Computed values

Compound  Symmetry  Case  Functional  Remark  Result
trigonal ZrTiSnS6  P3m1  -  HSE06+D3(BJ)  -  theoretical max. energy gap near EF 1.046 eV; theoretical energy gap between occupied and unoccupied states 1.046 eV
Ti6Al2O  -  thin (0001)-oriented layer, film thickness ~9 Å, plane indexed on the ordered lattice, Sn replacing the outermost Ti atoms  PBEsol  -  mean nearest-neighbour distance 2.414 Å; vertical distance between the top and bottom atoms 8.780 Å; nearest-neighbour separation between a substitutional atom and the host film 2.969 Å
hexagonal Y10Ga3As3  P-62m  -  PBEsol  -  formation energy per atom -0.9 eV/atom
Pb6Cd2SeTe7  Pm  neutral Pb vacancy (site 1 of 6), 32-atom cell, from the pure elements  SevenNet-l3i5 (machine-learned potential)  -  E_form 1.1 eV
CaMgCu  P4/nmm  -  BEEF-vdW  -  D(E) averaged from about 0.4 eV below to about 0.4 eV above EF 0.590 states/eV per atom; Hill shear modulus 19.72 GPa; modulus of elasticity (Hill average) 50.04 GPa; C11 55.73 GPa; C12 27.03 GPa; C13 25.85 GPa
hexagonal Ti3FeAl3Si2  P-62m  -  SCAN  -  D(E) averaged from about 0.4 eV below to about 0.4 eV above EF 0.672 states/eV per atom
tetragonal PdIn2  I4/mcm  (100) surface plane, 9.8 Å thick  v2-sregTM  -  vacuum work function 4.0 eV
CsScTl2Cl6  R3  -  HSE06  -  theoretical max. energy gap near EF 4.711 eV; theoretical energy gap between occupied and unoccupied states 4.711 eV
Rb2WClI4Br  I4mm  -  PBEsol  doubtful: the cell and its end members may not have kept one structure  mixing enthalpy with respect to I4mm Rb2WClBr5 and I4mm Rb2WClI5 -0.940 meV atom⁻¹
orthorhombic CaAg2GeS4  I222  (100) surface plane, 13.5 Å thick  r²SCAN  -  EA 4.5 eV
Ag6Al  I4/mmm  (101) surface, 8.7 Å film  r²SCAN  -  surface energy per unit area 1.1 J m⁻²
cubic CaF2  -  (311) surface plane, 21.2 Å thick  r²SCAN  -  EA 1.1 eV